First-principles data

| Crystal | Symmetry | Case | Method | Remark | Result |
|---|---|---|---|---|---|
| MgMoO4 | Cmcm | neutral Cu interstitial, 36-atom cell, from the pure elements | HSE06 hybrid DFT | - | energy of formation 2.1 eV |
| AgMg₂Pt₉ | P4/mmm | Au_{Mg} defect, sublattice concentration 1/8 | rev-vdW-DF2 | doubtful: it includes the strain energy of another functional's geometry | energy of substitution 2.4 eV |
| (10-10) IrSb₂Sc₆ surface | P-62m | 6.6 Å thick film | HSE06 hybrid DFT | doubtful: it includes the strain energy of another functional's geometry | γ_surf 1.0 J/m2 |
| NbO₁₂Sn₂Ta₃ | P1 | - | HSE06 hybrid DFT | - | V/N 13 A^3/atom |
| Ca₃Ga₄Pt₄ | I-42m | Hg_{Ga} defect, sublattice concentration 1/12 | r2SCAN meta-GGA | - | energy of substitution 1.3 eV |
| (010) CY surface | C2/m | 5.2 Å thick film | r2SCAN meta-GGA | - | γ_surf 1.4 J/m2 |
| Au | Im-3m | Ni substituting for Au, 1.85% Ni | r2SCAN meta-GGA | - | DOS near EF (about ±0.4 eV) 0.311 states/eV per atom |
| HgKS | C2/m | - | optB88-vdW | doubtful | orientationally averaged effective hole mass (harmonic average) 1.525 m_e |